{"formula": "HfMoO₇Ti", "sg": "#11", "case": "(001) face", "xc": "r2SCAN+rVV10", "remark": "the crystal distorts in a learned potential", "E_vac − E_VBM (semilocal DFT) [eV]": 8.64, "semilocal EA [eV]": 6.13}
{"formula": "K₂MgO₂", "sg": "#72", "case": "(010) face", "xc": "r²SCAN", "E_vac − E_VBM (semilocal DFT) [eV]": 3.00, "semilocal EA [eV]": -0.34}
{"formula": "O₆ThZr₂", "sg": "#12", "case": "(101̄) face, against: GaN", "xc": "r²SCAN", "E_vac − E_VBM (semilocal DFT) [eV]": 6.95, "semilocal EA [eV]": 1.89}
{"formula": "As₂MgZn", "sg": "#29", "case": "(100) face, against: TiO2", "xc": "r2SCAN+rVV10", "remark": "about 0.6 eV more on a face of like energy", "E_vac − E_VBM (semilocal DFT) [eV]": 4.51, "semilocal EA [eV]": 3.81}
{"formula": "Cl₈LiO₄ScU₂", "sg": "#2", "case": "(001) face", "xc": "r2SCAN+rVV10", "E_vac − E_VBM (semilocal DFT) [eV]": 8.17, "semilocal EA [eV]": 6.22}
{"formula": "CsPrTeCl2", "sg": "Pnma", "case": "(101) surface, against: GaAs", "xc": "r2SCAN+rVV10", "remark": "4f levels left out", "E_vac − E_VBM (semilocal DFT) [eV]": 5.01, "semilocal EA [eV]": 2.87}
{"formula": "Ba2HfO4", "sg": "I4/mmm", "case": "(001) surface", "xc": "r²SCAN", "E_vac − E_VBM (semilocal DFT) [eV]": 3.85, "semilocal EA [eV]": 0.01}
{"formula": "AlCuF₆", "sg": "#148", "case": "(011̄2) face", "xc": "r²SCAN", "E_vac − E_VBM (semilocal DFT) [eV]": 11.46, "semilocal EA [eV]": 9.47}
{"formula": "Cs7AsTe2", "sg": "P63/mmc", "case": "(0001) surface", "xc": "r2SCAN+rVV10", "E_vac − E_VBM (semilocal DFT) [eV]": 1.51, "semilocal EA [eV]": 1.19}
{"formula": "BiSb3O4(AsO4)4", "sg": "P1", "case": "(100) surface, atoms: as cut", "xc": "r2SCAN+rVV10", "E_vac − E_VBM (semilocal DFT) [eV]": 7.71, "semilocal EA [eV]": 5.54}
{"formula": "Mo₂Nb₂O₁₁", "sg": "#44", "case": "(010) face", "xc": "r2SCAN+rVV10", "E_vac − E_VBM (semilocal DFT) [eV]": 8.64, "semilocal EA [eV]": 6.49}
{"formula": "Al₄CaMgO₈", "sg": "#11", "case": "(001) face, against: GaN", "xc": "r²SCAN", "E_vac − E_VBM (semilocal DFT) [eV]": 5.82, "semilocal EA [eV]": 0.04}
{"formula": "Ge₂O₆Si", "sg": "#12", "case": "(100) face, against: GaAs", "xc": "r2SCAN+rVV10", "E_vac − E_VBM (semilocal DFT) [eV]": 8.86, "semilocal EA [eV]": 4.73}
{"formula": "LaMoS₁₄Ta₃W₃", "sg": "#176", "case": "(0001) face", "xc": "r2SCAN+rVV10", "E_vac − E_VBM (semilocal DFT) [eV]": 3.33, "semilocal EA [eV]": 2.21}
{"formula": "Ba₃BeO₄", "sg": "#167", "case": "(0001) face", "xc": "r2SCAN+rVV10", "remark": "about 1.1 eV less on a face of like energy", "E_vac − E_VBM (semilocal DFT) [eV]": 3.56, "semilocal EA [eV]": 0.32}
{"formula": "Ac₂O₇Pb₂", "sg": "#227", "case": "(110) face, against: TiO2", "xc": "r2SCAN+rVV10", "E_vac − E_VBM (semilocal DFT) [eV]": 4.95, "semilocal EA [eV]": 3.81}
{"formula": "As₂CsGaLiRb", "sg": "#12", "case": "(001) face", "xc": "r2SCAN+rVV10", "E_vac − E_VBM (semilocal DFT) [eV]": 1.55, "semilocal EA [eV]": 0.19}
{"formula": "SiTe₃Y", "sg": "#148", "case": "(0001) face", "xc": "r2SCAN+rVV10", "E_vac − E_VBM (semilocal DFT) [eV]": 5.97, "semilocal EA [eV]": 4.71}
{"formula": "Hf₂O₇Tm₂", "sg": "#40", "case": "(110) face, against: InP", "xc": "r²SCAN", "remark": "4f levels left out", "E_vac − E_VBM (semilocal DFT) [eV]": 6.75, "semilocal EA [eV]": 2.43}
{"formula": "NH4Rb4Mn2Cl9", "sg": "I-4m2", "case": "(001) surface, against: CdTe", "xc": "r2SCAN+rVV10", "E_vac − E_VBM (semilocal DFT) [eV]": 5.08, "semilocal EA [eV]": 1.39}
{"formula": "RbNaLiCuTe2", "sg": "P-4m2", "case": "(001) surface", "xc": "r2SCAN+rVV10", "E_vac − E_VBM (semilocal DFT) [eV]": 1.49, "semilocal EA [eV]": -0.07}
{"formula": "Cs₂Li₄SSe₂", "sg": "#139", "case": "(001) face", "xc": "r²SCAN", "E_vac − E_VBM (semilocal DFT) [eV]": 1.85, "semilocal EA [eV]": -1.19}
{"formula": "Ba₂O₇Ra₂", "sg": "#51", "case": "(401) face", "xc": "r2SCAN+rVV10", "remark": "the crystal distorts in a learned potential", "E_vac − E_VBM (semilocal DFT) [eV]": 3.68, "semilocal EA [eV]": 0.73}
{"formula": "O₃RhY", "sg": "#62", "case": "(100) face", "xc": "r2SCAN+rVV10", "remark": "about 1.1 eV less on a face of like energy", "E_vac − E_VBM (semilocal DFT) [eV]": 4.91, "semilocal EA [eV]": 3.71}